## MgS [P42/mnm], -2% biaxial strain in the (110) plane
HLE16 results
calculated VBM–CBM gap: 5.13 eV